{"compound": "Th2IrBr2", "space_group": "R-3m", "method": "r²SCAN+rVV10", "occupation n_6d per Th atom": 2.5, "barycentre of the filled part of the Th 6d band referenced to the Fermi energy [eV]": -3.13, "occupation n_5f per Th atom": 0.6, "barycentre of the filled part of the Th 5f band referenced to the Fermi energy [eV]": -2.79, "occupation n_5d per Ir atom": 7.8, "barycentre of the filled part of the Ir 5d band referenced to the Fermi energy [eV]": -3.42}
{"compound": "MgRh4Ga3", "space_group": "R-3m", "method": "r2SCAN", "occupation n_4d per Rh atom": 8.5, "barycentre of the filled part of the Rh 4d band referenced to the Fermi energy [eV]": -2.75, "occupation n_4s per Ga atom": 1.1, "barycentre of the filled part of the Ga 4s band referenced to the Fermi energy [eV]": -7.71, "occupation n_4p per Ga atom": 2.2, "barycentre of the filled part of the Ga 4p band referenced to the Fermi energy [eV]": -4.20}
{"compound": "CsUTaO6", "space_group": "Imma", "method": "r2SCAN", "occupation n_5p per Cs atom": 6.0, "centroid of the occupied Cs 5p PDOS (E_VBM = 0) [eV]": -6.62, "occupation n_6d per U atom": 1.7, "centroid of the occupied U 6d PDOS (E_VBM = 0) [eV]": -3.32, "occupation n_5f per U atom": 2.4, "centroid of the occupied U 5f PDOS (E_VBM = 0) [eV]": -2.04}
{"compound": "Ti2Nb4C3As3", "space_group": "C2/c", "method": "r2SCAN", "occupation n_3d per Ti atom": 2.9, "barycentre of the filled part of the Ti 3d band referenced to the Fermi energy [eV]": -2.90, "occupation n_4d per Nb atom": 4.1, "occupation n_2p per C atom": 3.3, "barycentre of the filled part of the C 2p band referenced to the Fermi energy [eV]": -4.25, "occupation n_4s per As atom": 1.5}
{"compound": "Hf2CoIn", "space_group": "C2/m", "method": "r2SCAN", "occupation n_5d per Hf atom": 3.0, "barycentre of the filled part of the Hf 5d band referenced to the Fermi energy [eV]": -2.18, "occupation n_3d per Co atom": 7.9, "barycentre of the filled part of the Co 3d band referenced to the Fermi energy [eV]": -2.07, "occupation n_5s per In atom": 1.2, "barycentre of the filled part of the In 5s band referenced to the Fermi energy [eV]": -5.85}
{"compound": "Pd2Pt3Ag", "space_group": "P4/mmm", "method": "r2SCAN", "occupation n_4d per Pd atom": 9.2, "barycentre of the filled part of the Pd 4d band referenced to the Fermi energy [eV]": -2.81, "occupation n_5d per Pt atom": 9.0, "barycentre of the filled part of the Pt 5d band referenced to the Fermi energy [eV]": -2.90, "occupation n_4d per Ag atom": 9.8, "barycentre of the filled part of the Ag 4d band referenced to the Fermi energy [eV]": -4.34}
{"compound": "YBiO3", "space_group": "Pnma", "method": "r2SCAN", "occupation n_4d per Y atom": 1.2, "centroid of the occupied Y 4d PDOS (E_VBM = 0) [eV]": -3.19, "occupation n_6s per Bi atom": 1.7, "centroid of the occupied Bi 6s PDOS (E_VBM = 0) [eV]": -8.20, "occupation n_6p per Bi atom": 1.4, "centroid of the occupied Bi 6p PDOS (E_VBM = 0) [eV]": -3.66}
{"compound": "Sr2Pd2Ag3", "space_group": "C2/m", "method": "r2SCAN", "occupation n_4d per Pd atom": 9.6, "barycentre of the filled part of the Pd 4d band referenced to the Fermi energy [eV]": -2.59, "occupation n_4d per Ag atom": 9.9, "barycentre of the filled part of the Ag 4d band referenced to the Fermi energy [eV]": -4.79}
{"compound": "Ti2FeCo3", "space_group": "R-3m", "method": "r2SCAN", "occupation n_3d per Ti atom": 2.9, "barycentre of the filled part of the Ti 3d band referenced to the Fermi energy [eV]": -2.15, "occupation n_3d per Fe atom": 6.7, "barycentre of the filled part of the Fe 3d band referenced to the Fermi energy [eV]": -3.09, "occupation n_3d per Co atom": 7.8, "barycentre of the filled part of the Co 3d band referenced to the Fermi energy [eV]": -2.81}
{"compound": "Ba2BiSb2", "space_group": "Immm", "method": "r²SCAN+rVV10", "occupation n_5s per Sb atom": 1.8, "barycentre of the filled part of the Sb 5s band referenced to the Fermi energy [eV]": -8.85, "occupation n_5p per Sb atom": 4.1, "barycentre of the filled part of the Sb 5p band referenced to the Fermi energy [eV]": -2.13}
{"compound": "SrSi23", "space_group": "Pm-3n", "method": "r2SCAN", "occupation n_3p per Si atom": 2.8, "barycentre of the filled part of the Si 3p band referenced to the Fermi energy [eV]": -4.53}
{"compound": "CsAgCl2", "space_group": "P4/nmm", "method": "r²SCAN+rVV10", "occupation n_5p per Cs atom": 6.0, "centroid of the occupied Cs 5p PDOS (E_VBM = 0) [eV]": -7.35, "occupation n_4d per Ag atom": 9.9, "centroid of the occupied Ag 4d PDOS (E_VBM = 0) [eV]": -2.10, "occupation n_3p per Cl atom": 5.7, "centroid of the occupied Cl 3p PDOS (E_VBM = 0) [eV]": -2.46}
{"compound": "Li2EuYF8", "space_group": "I-4", "method": "r2SCAN", "occupation n_5d per Eu atom": 0.9, "centroid of the occupied Eu 5d PDOS (E_VBM = 0) [eV]": -3.40, "occupation n_4f per Eu atom": 6.1, "centroid of the occupied Eu 4f PDOS (E_VBM = 0) [eV]": -0.48, "occupation n_4d per Y atom": 0.9, "centroid of the occupied Y 4d PDOS (E_VBM = 0) [eV]": -3.38}
{"compound": "YTi6Sn4", "space_group": "R-3m", "method": "r2SCAN", "occupation n_5p per Sn atom": 3.2, "barycentre of the filled part of the Sn 5p band referenced to the Fermi energy [eV]": -2.79}
{"compound": "TiTaSbO6", "space_group": "P-1", "method": "r2SCAN", "occupation n_3d per Ti atom": 1.9, "centroid of the occupied Ti 3d PDOS (E_VBM = 0) [eV]": -3.60, "occupation n_5d per Ta atom": 2.3, "centroid of the occupied Ta 5d PDOS (E_VBM = 0) [eV]": -4.22, "occupation n_5s per Sb atom": 1.6, "centroid of the occupied Sb 5s PDOS (E_VBM = 0) [eV]": -5.81}
{"compound": "C18H28CoN14O2S2", "space_group": "P-1", "method": "r²SCAN+rVV10", "occupation n_2p per N atom": 3.1, "centroid of the occupied N 2p PDOS (E_VBM = 0) [eV]": -5.17, "occupation n_1s per H atom": 0.6, "centroid of the occupied H 1s PDOS (E_VBM = 0) [eV]": -6.85, "occupation n_3p per S atom": 4.4, "centroid of the occupied S 3p PDOS (E_VBM = 0) [eV]": -2.58}
{"compound": "Rb2CeTe3", "space_group": "C2/m", "method": "r²SCAN+rVV10", "occupation n_4p per Rb atom": 6.0, "centroid of the occupied Rb 4p PDOS (E_VBM = 0) [eV]": -10.51, "occupation n_5d per Ce atom": 2.1, "occupation n_4f per Ce atom": 1.1, "centroid of the occupied Ce 4f PDOS (E_VBM = 0) [eV]": -0.28, "occupation n_5s per Te atom": 1.7}
{"compound": "Ba2WN3", "space_group": "P-1", "method": "r2SCAN", "occupation n_5p per Ba atom": 6.0, "centroid of the occupied Ba 5p PDOS (E_VBM = 0) [eV]": -13.32, "occupation n_5d per W atom": 3.8, "centroid of the occupied W 5d PDOS (E_VBM = 0) [eV]": -3.92, "occupation n_2p per N atom": 4.3, "centroid of the occupied N 2p PDOS (E_VBM = 0) [eV]": -3.24}
{"compound": "TbNi(SO4)(OH)3", "space_group": "Pnma", "method": "r²SCAN+U", "occupation n_3p per S atom": 1.2, "centroid of the occupied S 3p PDOS (E_VBM = 0) [eV]": -7.22, "occupation n_2p per O atom": 5.0, "centroid of the occupied O 2p PDOS (E_VBM = 0) [eV]": -3.64}
{"compound": "Mo2NCl7", "space_group": "P-1", "method": "r²SCAN+U+rVV10", "occupation n_4d per Mo atom": 4.0, "centroid of the occupied Mo 4d PDOS (E_VBM = 0) [eV]": -3.71, "occupation n_2p per N atom": 3.6, "centroid of the occupied N 2p PDOS (E_VBM = 0) [eV]": -3.71, "occupation n_3p per Cl atom": 5.3, "centroid of the occupied Cl 3p PDOS (E_VBM = 0) [eV]": -2.45}
{"compound": "Ca5FePb3", "space_group": "P63/mcm", "method": "r2SCAN", "occupation n_3d per Fe atom": 6.6, "barycentre of the filled part of the Fe 3d band referenced to the Fermi energy [eV]": -2.89, "occupation n_6s per Pb atom": 1.8, "barycentre of the filled part of the Pb 6s band referenced to the Fermi energy [eV]": -8.37, "occupation n_6p per Pb atom": 4.0, "barycentre of the filled part of the Pb 6p band referenced to the Fermi energy [eV]": -1.44}
{"compound": "La2RuGa2", "space_group": "C2/m", "method": "r2SCAN", "occupation n_4s per Ga atom": 1.1, "barycentre of the filled part of the Ga 4s band referenced to the Fermi energy [eV]": -6.41, "occupation n_4p per Ga atom": 2.0, "barycentre of the filled part of the Ga 4p band referenced to the Fermi energy [eV]": -2.08}
{"compound": "La4Pd3Sb8", "space_group": "P-4m2", "method": "r²SCAN+rVV10", "occupation n_5d per La atom": 2.2, "barycentre of the filled part of the La 5d band referenced to the Fermi energy [eV]": -2.39, "occupation n_4f per La atom": 0.2, "barycentre of the filled part of the La 4f band referenced to the Fermi energy [eV]": -1.57, "occupation n_4d per Pd atom": 9.3, "barycentre of the filled part of the Pd 4d band referenced to the Fermi energy [eV]": -3.30}
{"compound": "Rb2MnS2", "space_group": "Ibam", "method": "r²SCAN+rVV10", "occupation n_4p per Rb atom": 6.0, "centroid of the occupied Rb 4p PDOS (E_VBM = 0) [eV]": -11.05, "occupation n_3d per Mn atom": 5.4, "centroid of the occupied Mn 3d PDOS (E_VBM = 0) [eV]": -2.11, "occupation n_3p per S atom": 5.2, "centroid of the occupied S 3p PDOS (E_VBM = 0) [eV]": -2.00}